Calculated properties

compound; space group; case; functional; remark; result
MgAu2SiO4; P-3m1; -; r2SCAN; -; density of states within about 0.2 eV of the Fermi energy 0.640 states/eV per atom
tetragonal Al4NiIr2Co; #107; -; WC; -; density of states within about 0.2 eV of the Fermi energy 0.376 states/eV per atom
SnGeO4; P2/c; -1.2% biaxial strain in the (100) plane; optB88-vdW; -; calculated E_gap 1.9 eV
Sn5Ge3O8; Imm2; -; r²SCAN+rVV10; -; maximum first-shell bond length around germanium 2.060 Å
orthorhombic Al3Ni2La5; #63; -; PBE; -; ΔHf -0.4 eV per atom
Li2PbZrSe4; Pmm2; -; PBEsol; -; "crystal density 5.694 g/cc; average nearest-neighbor distance 2.704 Å; cell parameter a 3.908 Å; lattice constant b 5.447 Å; unit cell dimension c 8.605 Å; average distance from the Zr site to its 6 nearest neighbors 2.698 Å"
cubic ZnCdPdEu; #216; -; PBEsol; -; "density of states within about 0.2 eV of the Fermi energy 1.278 states/eV per atom; average electron speed at the Fermi level 2.741 10⁵ m/s; spin polarisation in the vicinity of the Fermi level 56.07 %; largest atomic spin magnetic moment 6.471 μ_B"
Co2Ag2AlSb; P3m1; -; PBE; doubtful; density of states within about 0.2 eV of the Fermi energy 0.804 states/eV per atom